PBEsol run on Sr3InO (space group Pmma), neutral In vacancy, 30-atom cell, from the pure elements finished: E_f = 1.25 eV
PET-OMAD-S (machine-learned potential) run on Y4ScSe7 (space group Cm), neutral Se vacancy (site 4 of 7), 36-atom cell, from the pure elements finished: E_f = 4.27 eV
r2SCAN+D3(BJ) run on ordered Cd0.5Zn0.5S0.875Te0.125 (space group Pm), neutral Cd vacancy (site 4 of 4), 32-atom cell, from the pure elements finished: E_f = 3.66 eV
PBEsol run on Ba8Sb4OH2 (space group I4/mmm), neutral H vacancy, 30-atom cell, from the pure elements finished: E_f = 1.03 eV
r2SCAN+rVV10 run on Ni2AuAgSn4 (space group C2/m), neutral Au-on-Ni antisite defect, 32-atom cell, from the pure elements finished: E_f = 0.42 eV
r2SCAN run on PdNi2Ge4 (space group R-3m), neutral Ge vacancy (6-fold site), 28-atom cell, from the pure elements finished: E_f = 1.73 eV
r2SCAN+D4 run on FrLiPo (space group P4/nmm), neutral Fr vacancy, 24-atom cell, from the pure elements finished: E_f = 2.64 eV
PBEsol run on CrPtPdNi (space group F222), neutral Pd-on-Cr antisite defect, 32-atom cell, from the pure elements finished: E_f = 0.41 eV